{"formula": "ZrMo₃S₅Te₃", "sg": "P3m1", "xc": "DFT (r2SCAN)", "density of states within about 0.4 eV of the Fermi level [states/eV per atom]": 0.207, "spin polarisation near the Fermi level [%]": 24.74, "largest spin moment on one atom [μB]": 0.340}
{"formula": "MgMnPt₂", "sg": "Pmmm", "case": "external pressure of 1.5 GPa", "xc": "PBEsol+SOC", "density of states within about 0.4 eV of the Fermi level [states/eV per atom]": 0.388, "largest spin moment on one atom [μB]": 3.798, "largest orbital moment on one atom, in size [μB]": 0.030}
{"formula": "NiB", "sg": "C2/m", "xc": "DFT (LDA)", "density of states within about 0.4 eV of the Fermi level [states/eV per atom]": 0.318}
{"formula": "Ti₅TaN₆", "sg": "P-3m1", "xc": "DFT (LDA)", "density of states within about 0.4 eV of the Fermi level [states/eV per atom]": 0.437}
{"formula": "Ti₈Mo₂CoNi", "sg": "I4/mmm", "xc": "hybrid DFT (HSE06)", "density of states within about 0.4 eV of the Fermi level [states/eV per atom]": 1.075}
{"formula": "Co₂NiAl₃", "sg": "P4/mmm", "xc": "hybrid DFT (HSE06)", "density of states within about 0.4 eV of the Fermi level [states/eV per atom]": 0.251}
{"formula": "Ga2GeSb2Te7", "sg": "P-3m1", "case": "on the lattice of Sc2GeSb2Te7", "xc": "DFT (r2SCAN)", "remark": "doubtful", "density of states within about 0.4 eV of the Fermi level [states/eV per atom]": 0.296}
{"formula": "Hf₂ZrTi₃N₆", "sg": "C2/m", "xc": "SCAN+rVV10", "density of states within about 0.4 eV of the Fermi level [states/eV per atom]": 0.378, "energy of mixing from HfTiN2 and ZrTiN2 in the R-3m structure [meV/atom]": 0.674}
{"formula": "W₃TaSi₈", "sg": "P4/mmm", "xc": "optB88-vdW", "density of states within about 0.4 eV of the Fermi level [states/eV per atom]": 0.184}
{"formula": "In₃B₄P₄As₃", "sg": "R3m", "xc": "r2SCAN+SOC", "density of states within about 0.4 eV of the Fermi level [states/eV per atom]": 0.172}
{"formula": "geversite (PtSb₂)", "case": "-2.25% biaxial strain in (001), no Poisson relaxation", "xc": "DFT (PBEsol)", "density of states within about 0.4 eV of the Fermi level [states/eV per atom]": 0.151, "energy relative to the unstrained cell [meV/atom]": 22.74, "mean in-plane stress, positive in tension [GPa]": -7.660}
{"formula": "La₆InAgZn₄", "sg": "I4/mmm", "xc": "DFT (LDA)", "density of states within about 0.4 eV of the Fermi level [states/eV per atom]": 0.990}
{"formula": "In₄B₂As₃Sb₃", "sg": "P3m1", "case": "in the Ga₄B₂As₃Sb₃ lattice", "xc": "DFT (LDA)", "density of states within about 0.4 eV of the Fermi level [states/eV per atom]": 0.215}
{"formula": "TiZrSb", "sg": "I4/mmm", "xc": "r2SCAN+SOC", "density of states within about 0.4 eV of the Fermi level [states/eV per atom]": 0.866}
{"formula": "Ti₂PtSi₂", "sg": "C2/m", "xc": "DFT (LDA)", "density of states within about 0.4 eV of the Fermi level [states/eV per atom]": 0.688}
{"formula": "Ti₄SnGeAs₂Te₄", "sg": "I-42m", "case": "external pressure of 6 GPa", "xc": "rVV10", "density of states within about 0.4 eV of the Fermi level [states/eV per atom]": 0.568}